Computed values

* homogeneous gas reaction SiCl(CH<sub>3</sub>)<sub>3</sub> + SiHCl → CH<sub>3</sub>Si(CH<sub>3</sub>)<sub>2</sub>SiHCl<sub>2</sub> (bond insertion): ωB97X-D3(BJ) Hirshfeld charge on the less positive Si at the reaction site in the product 0.24 e, Hirshfeld charge on the more positive Si at the reaction site in the product 0.29 e